DFT results

compound; space group; method; DOS at the Fermi level [per eV per atom]
RuAgSn4; I4/mcm; r2SCAN; 0.39
Co5Si2B; I4/mcm; r2SCAN; 0.46
Zr3TiRh2; P4/mmm; r2SCAN; 0.72
VMn2Rh3; Pmmm; r2SCAN; 0.56
BaPt2Sn; Pnma; r2SCAN; 0.51
CaYCo4P4; P4/mmm; r2SCAN; 0.37
Fe8Co2Ge; C2/m; r2SCAN; 0.49
Ca5Pd4In; P4/mmm; r2SCAN; 0.41
Ho3Os4Ge13; Pm-3n; r2SCAN; 0.33
Mg2Cu3; Cmce; r2SCAN; 0.36
Hf7As4; C2/m; r2SCAN; 0.44
Sc3RhIr2; P4/mmm; r2SCAN; 0.22
La3Rh7Ge2; R-3m; r2SCAN; 0.84
Sc5CSe2; Pbam; r2SCAN; 0.56
WPt12Cu3; P4/mmm; r2SCAN; 0.77
TiPd2Au2; C2/m; r2SCAN; 0.52